Simulation summary

Task: estimate the GLLB-SC result for AlBN₂ [Amm2] (under 3 GPa).
Answer: hole conductivity effective mass (directional harmonic mean) 1.064 mₑ

Q: What does LAK give for PbCdSSe [R3m]?
A: The hole conductivity effective mass (directional harmonic mean) is 0.591 mₑ.

Q: What does DFT-PBE give for NaGaF₄ [I-4m2]?
A: The hole conductivity effective mass (directional harmonic mean) is 2.945 mₑ.

Q: What does DFT-PBEsol give for TaSbO₅ [Pm]?
A: The hole conductivity effective mass (directional harmonic mean) is 2.032 mₑ.

Task: estimate the GFN1-xTB (tight binding) result for TiO₂-II [Pbcn] ((010)-plane biaxial strain: +3%).
Answer: hole conductivity effective mass (directional harmonic mean) 1.042 mₑ, total energy per atom referenced to zero strain 13.79 meV/atom and mean in-plane stress (negative in compression) 7.724 GPa
As measured, unstrained TiO2 (anatase, I41/amd) has a hole mass of 0.8 m_e.

Q: What does DFT-PBEsol give for BN [Fmm2]?
A: The hole conductivity effective mass (directional harmonic mean) is 0.918 mₑ.

Task: estimate the DFT-PBEsol result for LaCuOSe [P4/nmm] (-1.5% biaxial strain in the (110) plane).
Answer: hole conductivity effective mass (directional harmonic mean) 0.552 mₑ, total energy per atom referenced to zero strain 3.721 meV/atom and mean in-plane stress (negative in compression) -2.224 GPa
Experimentally, LaCuOSe (P4/nmm) has a hole mass of 1.6 m_e (film, 1.7e+21 carriers per cm³, Mg-doped, degenerate, Drude analysis with Hall data, free-carrier absorption).

Q: What does DFT-PBE give for CuCo₄AlSe₈ [F-43m] (-1.5% [111] uniaxial strain, lateral dimensions fixed) (remark: doubtful: the gap is so narrow that the bands may be inverted)?
A: The hole conductivity effective mass (directional harmonic mean) is 0.698 mₑ.

Q: What does DFT-PBEsol give for Ca5OS4 [I4/mmm]?
A: The hole conductivity effective mass (directional harmonic mean) is 0.524 mₑ.

Q: What does DFT-PBE give for LiAgTa2O6 [R32] (+3% biaxial strain in the (0001) plane) (remark: doubtful)?
A: The hole conductivity effective mass (directional harmonic mean) is 2.336 mₑ.

Task: estimate the GFN1-xTB (tight binding) result for W₄Se₇Te [Cm] ((100)-plane biaxial strain: -2.4%).
Answer: hole conductivity effective mass (directional harmonic mean) 0.882 mₑ, total energy per atom referenced to zero strain 13.88 meV/atom and mean in-plane stress (negative in compression) -5.117 GPa

Task: estimate the r2SCAN+D3(BJ) result for Al₃N₂P [Amm2] (remark: doubtful).
Answer: hole conductivity effective mass (directional harmonic mean) 0.485 mₑ

Q: What does r2SCAN+D4 give for RbCaBr₂I [Pmma] (remark: doubtful)?
A: The hole conductivity effective mass (directional harmonic mean) is 1.022 mₑ.

Task: estimate the DFT-PBE result for InVO4 [Cmmm].
Answer: hole conductivity effective mass (directional harmonic mean) 2.011 mₑ

Q: What does PBEsol+D3(BJ) give for K2SeBr6 [Fm-3m] (+2% uniaxial strain along [110], other dimensions held) (remark: doubtful)?
A: The hole conductivity effective mass (directional harmonic mean) is 0.868 mₑ.

Q: What does TASK give for SnMgS₂ [P4mm]?
A: The hole conductivity effective mass (directional harmonic mean) is 0.777 mₑ.